Simulation summary

| Formula | Symmetry | Theory | Result | observed |
|---|---|---|---|---|
| LuMoO4(OH) | P21/c | DD-r2SCANH with spin-orbit coupling | energy by which the lowest direct gap exceeds the band gap with the DD-r2SCANH functional 0.06 eV | - |
| CoNi | P-6m2 | r2SCAN | net magnetic moment μ 1.3 μB/atom | Co0.5Ni0.5 (alloy, fcc, Fm-3m): saturation moment per atom = 1.173 μB (298 K) |
| AlAg4Ca4 | I4/mmm | PBEsol | mass density 4.48 g/cm3; DOS(EF) 0.66 per eV per atom | - |
| Ga2Mn2CeC | P4/mmm | r2SCAN | max. atomic moment 2.93 Bohr magnetons; saturation magnetic polarisation Js 0.00 T; absolute DOS spin polarization at EF 0.0 %; energy by which FM order is favored over the best competing order -34 meV per magnetic atom | - |